First-principles data

reaction Ir(EtCp)* + O* → Ir* + cyclo[C(CH2CH3)(O)CHCHCHCH]* on Ir(100) | RPBE//rev-vdW-DF2 (remark: only an estimate, as no saddle converged) | barrier height from the separately adsorbed reactants: 3.16 eV
the reaction CH2CHCC* + O* → CHCHCC* + OH* on Rh(100) | RPBE//rev-vdW-DF2 | barrier height from the separately adsorbed reactants: 1.25 eV